Calculated properties

GGA-PBEsol run on MnP-type NiSi (Pnma, orthorhombic), -1.6% biaxial strain in the (010) plane finished: maximum first-shell Ni–neighbour separation r_max = 2.644 angstrom, strain perpendicular to the (010) plane = 2.064 %
GGA-PBE run on Fe3Ni5 (Pmm2, orthorhombic) finished: maximum first-shell Ni–neighbour separation r_max = 2.588 angstrom
GGA-PBEsol run on MoPt2-type VNi2, -3% uniaxial strain along [010] finished: maximum first-shell Ni–neighbour separation r_max = 2.534 angstrom, average Poisson strain = 1.383 %
GGA-PBE run on Ni5S8 (C2/m, monoclinic), +2% biaxial strain in the (001) plane finished: maximum first-shell Ni–neighbour separation r_max = 2.702 angstrom, strain perpendicular to the (001) plane = -1.267 %
GGA-PBE run on CoNiGe2 (Pmn21, orthorhombic) finished: maximum first-shell Ni–neighbour separation r_max = 2.890 angstrom
GGA-PBE run on HfTi2Ni3Sn3 (Imm2, orthorhombic) finished: maximum first-shell Ni–neighbour separation r_max = 2.659 angstrom
GGA-PBE run on Ni2InSb (Pmma, orthorhombic), -2% uniaxial strain along [001] finished: maximum first-shell Ni–neighbour separation r_max = 2.645 angstrom, average Poisson strain = 0.708 %
GGA-PBEsol run on Ni3Sn4 (C2/m, monoclinic), -2% biaxial strain in the (100) plane finished: maximum first-shell Ni–neighbour separation r_max = 2.778 angstrom, strain perpendicular to the (100) plane = 2.124 %
GGA-PBE run on FeCo2NiB2 (Cm, monoclinic), -1% biaxial strain in the (001) plane finished: maximum first-shell Ni–neighbour separation r_max = 2.732 angstrom, strain perpendicular to the (001) plane = 1.078 %
GGA-PBEsol run on Ni10Zn3Si3 (Amm2, orthorhombic), +1.5% biaxial strain in the (010) plane finished: maximum first-shell Ni–neighbour separation r_max = 2.752 angstrom, strain perpendicular to the (010) plane = -2.234 %
GGA-PBEsol run on PtPd3Ni2Si3 (Amm2, orthorhombic) finished: maximum first-shell Ni–neighbour separation r_max = 2.346 angstrom
GGA-PBEsol run on CoNiSi2 (P21), -2.4% uniaxial strain along [100] finished: maximum first-shell Ni–neighbour separation r_max = 2.746 angstrom, average Poisson strain = 0.796 %
GGA-PBEsol run on CoNi3Si8 (C2/m, monoclinic), -0.5% uniaxial strain along [010] finished: maximum first-shell Ni–neighbour separation r_max = 2.343 angstrom, average Poisson strain = 0.146 %
GGA-PBEsol run on CoNi2Si6 (Immm, orthorhombic), +0.75% biaxial strain in the (001) plane finished: maximum first-shell Ni–neighbour separation r_max = 2.332 angstrom, strain perpendicular to the (001) plane = -0.512 %
DFT-LDA run on Ti3NiSi4 (Pm, monoclinic), +1.5% uniaxial strain along [010] finished: maximum first-shell Ni–neighbour separation r_max = 2.838 angstrom, average Poisson strain = -0.797 %
GGA-PBE run on NiAl2 (Immm, orthorhombic), -2.4% biaxial strain in the (001) plane finished: maximum first-shell Ni–neighbour separation r_max = 2.842 angstrom, strain perpendicular to the (001) plane = 3.212 %
GGA-PBEsol run on MoNi3 (Pmmn, orthorhombic) finished: maximum first-shell Ni–neighbour separation r_max = 2.560 angstrom
GGA-PBEsol run on Fe2CoNi (Pmmm, orthorhombic) finished: maximum first-shell Ni–neighbour separation r_max = 2.497 angstrom
GGA-PBEsol run on CoNi4Si10 (Immm), -2% biaxial strain in the (100) plane finished: maximum first-shell Ni–neighbour separation r_max = 2.327 angstrom, strain perpendicular to the (100) plane = 1.800 %
r²SCAN run on Ti2Ni2GeSi (P21/m, monoclinic), -0.5% biaxial strain in the (010) plane finished: maximum first-shell Ni–neighbour separation r_max = 2.964 angstrom, strain perpendicular to the (010) plane = 0.469 %
GGA-PBE run on PtNi3Si4 (Cmc21, orthorhombic) finished: maximum first-shell Ni–neighbour separation r_max = 2.798 angstrom
GGA-PBE run on PtPdNi2Ge4 (Pm), -3% uniaxial strain along [001] finished: maximum first-shell Ni–neighbour separation r_max = 2.965 angstrom, average Poisson strain = 1.046 %
GGA-PBE run on Co3Ni2Si10 (C2/m), +3% uniaxial strain along [010] finished: maximum first-shell Ni–neighbour separation r_max = 2.369 angstrom, average Poisson strain = -0.800 %
GGA-PBEsol run on Pd2Ni2AuIn5 (Pm, monoclinic), +1% biaxial strain in the (001) plane finished: maximum first-shell Ni–neighbour separation r_max = 3.106 angstrom, strain perpendicular to the (001) plane = -1.161 %